Calculated properties

[r2SCAN+D3(BJ)] InGaSSe (P3m1): hole conductivity effective mass (directional harmonic mean) = 0.367 m_0
[DFT-LDA] Sn7Si9 (Cm), neutral vacancy on the Si sublattice (site 4 of 9), silicon-rich, 48 atoms/cell (remark: doubtful: it includes the strain energy of another functional's geometry): ΔEf = -0.09 eV
[GGA-PBEsol] D022 niobium trialuminide (I4/mmm), Hf on the Al site (site 1 of 2), substituted fraction x = 1/27: substitution energy = 0.86 eV
[r²SCAN] Ti5NbIr6 (Immm), neutral N interstitial, 24-atom cell: displacement d_max of the most displaced host atom = 0.156 Å
[MACE-MPA-0 (machine-learned potential)] AlGaO2 (Imm2): G_VRH = 48.93 GPa, VRH Young's modulus = 128.9 GPa, Poisson's ratio νH in the Hill approximation = 0.317, polycrystalline longitudinal sound velocity = 6.728 km/s, S-wave velocity of the polycrystalline material = 3.482 km/s, elastic Debye temperature θD = 490.5 K
[HSE] Ta3VPt4 (Fmm2): density of states N(E) averaged over approximately EF ± 0.4 eV = 0.395 states/eV per atom, spin polarization near EF = -31.46 %, largest atomic spin magnetic moment = 1.757 Bohr magnetons, alloy formation enthalpy from the Pmma parent compounds VPt and TaPt = -99.68 meV per atom
[r²SCAN] TiNiAg (I4mm), Al on the Ni site, substituted fraction x = 1/9: length of lattice vector a = 3.195 Å, lattice constant c = 8.635 Å, avg. dopant–NN distance (9 neighbors) = 2.713 Å, change in average atomic volume = 1.445 %
[PET-OMat-S+D3(BJ) (machine-learned potential)] Ru2AlGa3 (C2): bulk modulus = 172 GPa